Simulation summary

Q: What does GGA-PBEsol give for S2 Se3 Te1 Zn6 in Cm, monoclinic (-1.2% uniaxial strain along [010])?
A: The d_max from S to its first coordination shell is 2.353 Å and the ⟨ε⊥⟩ is 0.354 %.

Task: estimate the GGA-PBEsol result for Co2 Fe1 Mn1 in Imm2, orthorhombic (-2.4% biaxial strain in the (001) plane).
Answer: magnetization M 2.06 μ_B/atom

Q: What does GGA-PBEsol give for Nb1 Ru4 Ta1 Ti2 in P4/mmm, tetragonal (+1.6% biaxial strain in the (001) plane)?
A: The average volume per atom is 14.9 Å³/atom.

Task: estimate the r²SCAN result for Ge2 Ir3 La1 in P6/mmm, hexagonal.
Answer: theoretical band gap Eg 0.00 eV

Task: estimate the GGA-PBE result for Ga4 Mn1 in Im-3m, cubic (-1% uniaxial strain along [110]).
Answer: D_calc 6.294 g/cm³, avg. NN distance rNN 2.426 Å, shortest Ga–neighbor distance in the first coordination shell 2.418 Å, d_max from Ga to its first coordination shell 2.437 Å and ⟨ε⊥⟩ 0.233 %

Task: estimate the DFT-LDA result for CuAlSn2O6 in Pmm2 (remark: doubtful).
Answer: mean density of states in a window of roughly ±0.2 eV centred on EF 0.148 states/eV per atom

Q: What does GGA-PBE give for Au2 Ge2 Te5 in P-3m1, trigonal (on the lattice of Ge2Sc2Te5)?
A: The mean density of states in a window of roughly ±0.2 eV centred on EF is 0.618 states/eV per atom.

Q: What does GGA-PBEsol give for Si4 Ta1 Ti1 in F222, orthorhombic?
A: The average volume per atom is 14.1 Å³/atom.